Simulation summary

A neutral O-site vacancy (V_{O}) (next to 3 Zn) in KNaO4Zn3 (Cm) (27-atom cell, from the pure elements) was studied in HSE06 (remark: doubtful: it includes the strain energy of another functional's geometry), where its formation enthalpy equals 3.87 eV. Zn substituting for Al in LuAlB2O6 (R-3) (1 in 4) was studied in vdW-DF2 (remark: doubtful: it includes the strain energy of another functional's geometry), where its substitution energy E_sub equals 6.41 eV. CaLa9Y2 (P4/mmm) was studied in MVS, where its electronic density of states near the Fermi level (within about 0.4 eV) equals 1.492 states/eV per atom. Te replacing S (Te_{S}) (site 3 of 4) in In5S7 (C2/m) (1 in 21) was studied in HISS, where its electronic density of states near the Fermi level (within about 0.4 eV) equals 0.078 states/eV per atom. Within rVV10, a sheet of ordered HfS1.5Se0.5 (Pm) (4 layers) is found to have a CBM effective mass of 0.44 mₑ. Within r2SCAN, N substituting for O (next to 3 Sc and 1 Zn) in ScZnGaO4 (R3m) (1 in 16) is found to have a net μ_spin per cell of 1 μ_B and a largest single-site spin moment (m_max) of 0.514 μ_B. Within vdW-DF3-opt1, Cu replacing Cd (Cu_{Cd}) (site 2 of 2) in ordered Cd0.4Zn0.6Te (Cm) (1 in 6) (remark: doubtful: it includes the strain energy of another functional's geometry) is found to have a substitution energy E_sub of 1.06 eV. As2La3S (P-3m1) was studied in r2SCAN, where its average volume per atom equals 28.4 Å³/atom.